First-principles data

crystal & space group & system & method & remark & E$_{vac}$ − E$_F$ [eV] \\
\hline
Cu$_2$FePt$_3$ (010) surface & Cmmm, no. 65 & 17.5 Å slab & HSE06 & - & 4.94 \\
NbPSc (110) surface & Pnma, no. 62 & 9.4 Å slab & r2SCAN & - & 3.59 \\
CHf$_2$N$_3$Nb$_2$ (110) surface & P2/m, no. 10 & 13.3 Å slab & HISS & - & 3.69 \\
CuIn2Sb2 & P21/c & (001) surface, 8.4 Å film & rev-vdW-DF2 & - & 4.18 \\
Y2PdAs2 & P63mc & (10-10) surface, 3.7 Å film & PBEsol & - & 3.83 \\
Pt$_3$Ti$_2$Zn (100) surface & C2/m, no. 12 & 4.1 Å slab & LDA & - & 4.03 \\
LaNi$_2$ScSi$_2$ & - & thin (11$\bar{2}$0)-oriented layer, ca. 8 Å thick, in the ordered crystal's own setting, outermost La sites occupied by Ce & PBEsol & - & 3.94 \\
CrAl & - & (110) film, about 11 Å thick, with Ga for the outermost Al & LDA & doubtful & 4.30 \\
InPRh$_2$ (100) surface & Pmmn, no. 59 & 7.1 Å slab & HSE06 & doubtful & 4.70 \\
HfIrSn & - & thin (110)-oriented layer, thickness of about 9 Å, with substitution of the outermost Ir by Co & LDA & - & 4.15 \\
Ga$_2$Ge$_4$Ir$_4$Sr (001) surface & I$\bar{4}$2m, no. 121 & 8.9 Å slab & HISS & - & 4.86 \\
InLa$_8$Mg$_2$ (001) surface & C2/m, no. 12 & 22.8 Å slab & r2SCAN & - & 2.98 \\
IrMo (110) surface & P4/mmm, no. 123 & 3.9 Å slab & LDA & - & 4.87 \\
Ni$_2$SiSr (100) surface & Pmmn, no. 59 & 6.0 Å slab & SG4 & - & 3.23 \\
GaSn$_2$Zr$_5$ (101) surface & I4/mcm, no. 140 & 12.2 Å slab & BEEF-vdW & - & 3.76 \\
Ca4ZrPd5 & P4/mmm & (101) surface, 10.1 Å film & HSE06 & - & 3.37 \\